Computed values

Cu3Bi2PS6 [P-3m1] / GGA-PBE / enthalpy of formation: -0.07 eV atom⁻¹
ordered Si0.625Ge0.375 [No. 215], uniaxial strain ∥ [110]: -1.5% / GFN1-xTB (tight binding) / minimum optical phonon frequency ω_min at the Γ point (imaginary modes negative): 78.23 cm^-1
V4CN3 [Cmmm] / MACE-MPA-0 (machine-learned potential) / compression modulus: 294 GPa
C5Ge [No. 156], (0001)-plane biaxial strain: -1.2% / GGA-PBEsol / volume: 7.4 Å³/atom
O4PTa [No. 63] / SevenNet-0 (machine-learned potential) (remark: without LO-TO splitting) / top zone-centre optical mode: 972 cm^-1
aluminum fluoride (AlF3) [No. 221], (001)-plane biaxial strain: -2% / GGA-PBEsol / effective mass of electrons: 0.57 mₑ
Ag3Cd [No. 194] / GGA-PBE / unit cell dimension a: 5.918 Å / c lattice constant: 4.871 Å / D_calc: 9.802 g/cc / mean nearest-neighbor separation: 2.942 Å
CdClHgP [No. 25], (010)-plane biaxial strain: +1.2% / GGA-PBE / calculated energy band gap: 0.96 eV
Ba2CaSn3O9 [P-3m1] / r²SCAN / D_calc: 6.576 g/cc / mean nearest-neighbor separation: 2.208 Å / unit cell dimension a: 5.795 Å / c lattice constant: 7.075 Å / mean bond length between the Sn site and its 6 nearest neighbours: 2.047 Å
Mn3O12Tl4V3 [No. 22] / PBE+U / enthalpy of formation: -1.54 eV atom⁻¹
N3Nb2Ta4 [No. 8], (001)-plane biaxial strain: -1% / GGA-PBE / DOS within ~0.2 eV of E_F: 0.364 states/eV per atom
ordered YSc0.5In0.5N2 [No. 47], [100]–[010] shear strain: +4.5% / GGA-PBE / effective mass of electrons: 0.19 mₑ
Co6Ge3NbSi3 [No. 183] / GGA-PBE (remark: doubtful: it includes the strain energy of another functional's geometry) / enthalpy of formation: -0.35 eV atom⁻¹
MoReS4 [No. 187], external pressure of 4 GPa / PBE+D3(BJ) / unit cell dimension a: 3.097 Å / c lattice constant: 11.57 Å / D_calc: 7.089 g/cc / mean nearest-neighbor separation: 2.388 Å / shortest Re–neighbor distance in the first coordination shell: 2.391 Å / maximum distance from Re to its first-shell neighbors: 2.391 Å
ZrNi6Si6 [P6/mmm] / MACE-MPA-0 (machine-learned potential) / modulus of rigidity (Hill average): 107.5 GPa / Hill Young's modulus E_H: 269.5 GPa / second-order elastic constant C11: 293.7 GPa / second-order elastic constant C12: 105.2 GPa / second-order elastic constant C13: 88.34 GPa / second-order elastic constant C33: 535.5 GPa
HfSSe3Sn [No. 6] / rev-vdW-DF2 (remark: doubtful: it includes the strain energy of another functional's geometry) / enthalpy of formation: -0.87 eV atom⁻¹